First-principles data

Hg4SSe3 [P3m1, no. 156] (biaxially strained by +2.4% in the (0001) plane) was studied in GGA-PBEsol, where its cell volume per atom equals 28.9 A^3/atom.

Within LDA, NiHgF3 [Pm-3m, no. 221] (spin-unpolarized) is found to have a N(E) within ~0.4 eV of EF of 0.707 states/eV per atom and an energy with respect to the ferromagnetically initialized state of 19.90 meV per Ni atom.

Within GGA-PBE, YScIn2N4 [Cm, no. 8] is found to have an electron effective mass m* of 0.14 m₀.

Within GGA-PBE, MgZnO2 [P4/mmm, no. 123] (-4.5% strain along the [100] axis, no transverse cell relaxation) is found to have a strain energy per atom of 19.68 meV per atom and a uniaxial stress σ (positive in tension) of -14.86 GPa.

AgNaO [P4/nmm, no. 129] was studied in MACE-MPA-0 (machine-learned potential), where its lowest optical phonon frequency at Γ (imaginary shown as negative) equals -116.3 1/cm.

Co3NiSi8 [C2/m, no. 12] (biaxially strained by +1.5% in the (100) plane) was studied in GGA-PBEsol, where its first-shell Co bond distance (max.) equals 2.328 Å and its strain perpendicular to the (100) plane equals -0.985 %.

Within GGA-PBE, TiWO5 [Amm2] (+1.5% uniaxial strain along [001]) is found to have a first-shell O bond distance (max.) of 2.060 Å and a mean lateral strain ε_lat of -0.336 %.

ReBiO4 [Cmcm, no. 63] was studied in GGA-PBEsol, where its N(E) within ~0.4 eV of EF equals 0.233 states/eV per atom.

Within GGA-PBE, NiMn [P4/mmm, no. 123] (uniaxial strain ∥ [001]: +1.5%) is found to have a magnetization M of 0.00 μB/atom.

HfTi3Nb2N6 [P3m1, no. 156] (P = 2 GPa) was studied in GGA-PBEsol, where its change in cell volume equals -0.646 %.

NaBiF2Br2 [P4mm, no. 99] (biaxially strained by +2% in the (001) plane) was studied in SevenNet-l3i5 (machine-learned potential) (remark: without LO-TO splitting), where its highest Γ-point phonon frequency equals 255 1/cm.

Within PET-MAD-S 1.6 (machine-learned potential), SnSb [Fm-3m] (on the lattice of SnAs) is found to have a bulk modulus B0 of 131 GPa.

Within PBEsol+D3, LiAgCO3 [P1, no. 1] (P1 ordering, 50% unlike pairs) (remark: doubtful: it relaxed to a cell whose proportions differ from the given one's by over 8%) is found to have a cell volume per atom of 11.0 A^3/atom.

GeTaCSn [P3m1, no. 156] was studied in SCAN, where its N(E) within ~0.2 eV of EF equals 0.604 states/eV per atom.

Fe2CoMn [R3m, no. 160] was studied in BLYP (remark: doubtful), where its N(E) within ~0.2 eV of EF equals 1.339 states/eV per atom, its mean carrier speed at the Fermi energy equals 2.561 10⁵ m/s, its spin polarization around the Fermi energy equals -6.86 % and its largest local magnetic moment (spin contribution) equals 2.288 μ_B.

Within PET-OMat-S (machine-learned potential), Ga6PAs2Sb3 [Pm] (+1% uniaxial strain along [010]) is found to have a cell volume per atom of 26.5 A^3/atom.

Within MEAM (force field), Mn3CoNi4 [Cmmm, no. 65] (remark: doubtful: it relaxed to a cell whose proportions differ from the given one's by over 8%) is found to have a cell volume per atom of 11.5 A^3/atom.

ZrSn4S8Se2 [P3m1] (+0.5% biaxial strain in the (0001) plane) was studied in PBE+D3(BJ), where its cell volume per atom equals 23.1 A^3/atom.

Within r²SCAN, Y2ScIn3N6 [C2, no. 5] is found to have a lattice parameter a of 5.822 Å, a lattice constant b of 9.923 Å, a unit-cell edge length c of 5.822 Å, a volumetric mass density of 6.846 g/cm3, a mean nearest-neighbour distance of 2.316 Å and a lattice parameter β (conventional cell) of 110.1 °.

Al6P2As3Sb [Cm, no. 8] (uniaxial strain ∥ [001]: -0.8%) was studied in PET-MAD-S 1.6 (machine-learned potential), where its lowest optical phonon frequency at Γ (imaginary shown as negative) equals 77.09 1/cm.

CrAl3O6 [R3, no. 146] (P = 6 GPa) was studied in SCAN (remark: doubtful: the k-points may have missed a band edge, or a crossing of bands), where its electron effective mass m* equals 2.67 m₀.

Within r2SCAN+rVV10, Ge2SbTe2I3 [Cmcm, no. 63] is found to have a N(E) within ~0.4 eV of EF of 0.125 states/eV per atom.

Au2CuSn [P3m1, no. 156] (P = 8 GPa) was studied in MACE-MPA-0 (machine-learned potential), where its cell volume per atom equals 17.5 A^3/atom.

Mg2TiGeO6 [R3] was studied in MACE-MPA-0 (machine-learned potential), where its elastic constant C44 equals 69.93 GPa, its Voigt-Reuss-Hill Poisson ratio ν_VRH equals 0.278, its polycrystalline longitudinal sound velocity equals 7.932 km s⁻¹, its transverse elastic wave velocity in the polycrystal equals 4.401 km s⁻¹ and its Debye temperature from elastic wave velocities equals 669.5 K.